compound & symmetry & case & functional & result \\
\hline
monoclinic Mg2SSe4Zn3 & Cm, #8 & (010) surface plane, 6.0 Å thick film & HSEsol & computed direct gap Eg,dir 3.267 eV \\
tetragonal InZnZr2 & P4/mmm, #123 & - & DFT-r2SCAN & density of electronic states g(E) within roughly 0.4 eV on either side of the Fermi level 0.783 states/eV per atom \\